Calculated properties

* ordered BaS$_{0.25}$Se$_{0.75}$ in Cmmm, +2.4% (100) biaxial strain, out-of-plane dimension fixed: DFT-HSE06 calculated band-gap energy 2.91 eV
* GaAl$_{2}$Sb$_{3}$ in I$\bar{4}$m2: GW (G₀W₀@r2SCAN) calculated band-gap energy 1.51 eV
* NiAs-type SnCu, (0001) biaxial strain, ε = +2%: rev-vdW-DF2 calculated band-gap energy 0.00 eV
* MnTlSn in I4mm: DFT (LDA) calculated band-gap energy 0.00 eV
* KHS in P21/m, +1.2% biaxial strain in the (001) plane: DFT-HSE06 calculated band-gap energy 4.33 eV
* MoS3 in Imma, +1% biaxial strain in the (001) plane: DFT-HSE06 calculated band-gap energy 0.00 eV
* ordered InSe$_{0.75}$S$_{0.25}$ in R3m, (0001) biaxial strain, ε = +1%: DFT-r2SCAN calculated band-gap energy 0.73 eV
* CuF in I4/mmm: DFT-HSE06 (remark: doubtful) calculated band-gap energy 0.44 eV
* Cu$_{3}$AsS$_{2}$Se$_{2}$ in C2: MS1 calculated band-gap energy 0.00 eV
* ordered Mg$_{0.5}$Hg$_{0.5}$SiSb$_{2}$ in I$\bar{4}$: M05-2X calculated band-gap energy 2.72 eV
* V6Mo in R-3, -1.5% biaxial strain in the (0001) plane: DFT-HSE06 calculated band-gap energy 0.00 eV
* ordered CuIn$_{0.5}$Ga$_{0.5}$Se$_{0.5}$Te$_{1.5}$ in P1, P = 6 GPa: r2SCAN+D4 calculated band-gap energy 0.82 eV